When MgVO<sub>2</sub> (magnesium vanadium oxide) [No. 12] is calculated with MGGAC, the mean electron effective mass is 1.22 m_e.
When SrCaO4 [C2] is calculated with r2SCAN, the mean electron effective mass is 1.16 m_e.
When B<sub>5</sub>N<sub>3</sub>P<sub>2</sub> [No. 44] is calculated with HSE06, the mean electron effective mass is 0.39 m_e.
We ran r2SCAN+D3(BJ) on ZnAlNO [No. 29] and found that its mean electron effective mass is 0.31 m_e.